{"formula": "α-quartz SiO₂(0001) with a geminal silanol density of 9.7 nm⁻²", "case": "etch step (*O)SiF3 + NH3(g) → *OH + SiF3(NH2)(g) (NH3 breaking the last Si-O back bond; once the site has reacted with 1 HF), computational cell spanning 1.44 nm² in the surface plane", "xc": "HSE06-D3(BJ)//r2SCAN+rVV10 with a ωB97M-V cluster correction", "remark": "not checked against measurements", "adsorption energy before reaction (negative if bound) [eV]": -0.76, "reaction energy (from the separated reactants to the separated products) [eV]": 0.83, "reaction energy (from the separated reactants to the adsorbed products, before desorption) [eV]": 0.02}
{"formula": "F impurity at the Σ7 (321)[-111] symmetric tilt grain boundary of face-centered cubic Ir", "case": "area per solute atom of 0.83 nm²", "xc": "DFT-PBEsol", "remark": "only its sign in r2SCAN was checked against measurements", "Rice-Wang change in the work of separation per solute atom (negative if embrittling) (solute at its most stable site on either fracture surface) [eV]": -3.47}